- K4BiAsO5 (Amm2): MACE-MPA-0 (machine-learned potential) lowest optical phonon at the zone centre (negative if imaginary) -54.66 cm⁻¹
- ordered Ta0.5Nb0.5C (P4/mmm), uniaxially strained by -0.75% along [110]: r2SCAN lowest optical phonon at the zone centre (negative if imaginary) 177.1 cm⁻¹
- AuSbS2 (P4mm): PBE+D3(BJ) lowest optical phonon at the zone centre (negative if imaginary) 58.41 cm⁻¹
- KYTi2O6 (potassium yttrium titanium oxide) (I-42m): MACE-MPA-0+D3(BJ) (machine-learned potential) lowest optical phonon at the zone centre (negative if imaginary) -134.1 cm⁻¹
- fluorite-type cobalt disilicide, -4.5% (001) biaxial strain: LDA lowest optical phonon at the zone centre (negative if imaginary) 310.8 cm⁻¹
- WC-type vanadium(IV) carbide, -1% (0001) biaxial strain: PBEsol lowest optical phonon at the zone centre (negative if imaginary) 513.8 cm⁻¹
- GaGeSbS4 (I-4m2): MACE-MPA-0 (machine-learned potential) lowest optical phonon at the zone centre (negative if imaginary) -132.6 cm⁻¹
- HfSiC2 (R3m): PET-OMAD-S+D3(BJ) (machine-learned potential) lowest optical phonon at the zone centre (negative if imaginary) 126.4 cm⁻¹